First-principles data

Within PBE, InAlP2 [R3m] is found to have an electron effective mass of 0.12 m_0.

Within LDA, Br1 Cl1 In1 Tl1 [P4mm, no. 99] (-1% strain applied along the [001] axis) is found to have an electron effective mass of 0.15 m_0.

Within GLLB-SC, Ti4PdPt3Ge4 [P-43m] is found to have an electron effective mass of 1.29 m_0.

Within PBE, cubic BaZrO$_3$ [Pm$\bar{3}$m, no. 221] (shear strain of +0.75% between the [001] and [110] directions) is found to have an electron effective mass of 0.50 m_0.

W3MoS5Se3 [Pm] (at 4 GPa) was studied in GFN1-xTB (tight binding) (remark: doubtful), where its electron effective mass equals 0.76 m_0.

C2 Si1 Zr1 [R3m, no. 160] (+1.6% strain applied along the [0001] axis) was studied in rSCAN, where its electron effective mass equals 0.51 m_0.

Within LAK, Ge3 O8 Zr1 [Immm, no. 71] is found to have an electron effective mass of 0.31 m_0.

Within PBEsol+U, ordered SrHf$_{0.5}$Ti$_{0.5}$O$_3$ [P4/mcc, no. 124] is found to have an electron effective mass of 0.79 m_0.